Formula & Symmetry & Case & Theory & Remark & Result \\
\hline
InNbO$_{4}$ & Cmcm, #63 & - & r²SCAN & - & shear modulus (Hill average) 36.37 GPa; Young's modulus (Hill average) 93.99 GPa; Poisson's ratio (Hill average) 0.292; longitudinal speed of sound in a polycrystal 4.941 km/s; transverse speed of sound in a polycrystal 2.677 km/s \\
ZnZr$_{2}$Ti & P4/mmm, #123 & - & LDA & doubtful: it relaxed to a cell whose proportions differ from the given one's by over 8% & volume 18.3 Å³/atom \\
TlSbF$_{6}$ & R$\bar{3}$m, #166 & - & r²SCAN & - & lattice constant a 7.754 Å; lattice constant c 7.717 Å; density 5.457 g/cm³; mean distance to the nearest neighbour 2.028 Å; longest distance from Tl to its first shell of neighbours 3.138 Å \\
Cd$_{3}$S$_{2}$Se & Immm, #71 & under an applied pressure of 1.5 GPa & HSE06 & - & theoretical smallest direct gap 0.706 eV \\
Nb$_{4}$Rh$_{4}$Ga$_{2}$BiSb & I$\bar{4}$, #82 & - & r2SCAN+rVV10 & - & formation energy -0.51 eV/atom \\
La2AgIn3 & P3m1 & at 1.5 GPa & HSE06 & - & volume 27.1 Å³/atom \\
V$_{3}$Mn$_{6}$AlGa$_{2}$ & Immm, #71 & - & r2SCAN+rVV10 & doubtful: it includes the strain energy of another functional's geometry & formation energy -0.36 eV/atom \\
K$_{3}$MoO$_{3}$F$_{3}$ & R3, #146 & - & MACE-MPA-0 (machine-learned potential) & - & elastic constant C44 14.59 GPa; Poisson's ratio (Hill average) 0.262; longitudinal speed of sound in a polycrystal 3.871 km/s; transverse speed of sound in a polycrystal 2.197 km/s; elastic Debye temperature 274.8 K \\
MoS$_{2}$ & R$\bar{3}$m, #166 & fixed HfS$_{2}$ cell & HISS & - & theoretical band gap 0.00 eV \\
TiNbVW & F$\bar{4}$3m, #216 & (001)-plane biaxial strain: +1.5% & r2SCAN+rVV10 & - & theoretical band gap 0.00 eV \\
Li$_{3}$SbS$_{4}$ & P$\bar{4}$3m, #215 & (001) plane strained biaxially by +1%, remaining dimensions unchanged & GGA-PBEsol & - & lowest optical phonon at the zone centre (negative if imaginary) 114.2 cm⁻¹ \\
In$_{2}$GeS & R$\bar{3}$m, #166 & - & r²SCAN & - & density 6.166 g/cm³; mean distance to the nearest neighbour 2.821 Å; lattice constant a 3.910 Å; lattice constant c 20.40 Å; mean distance from the Ge site to its 6 nearest neighbours 2.815 Å \\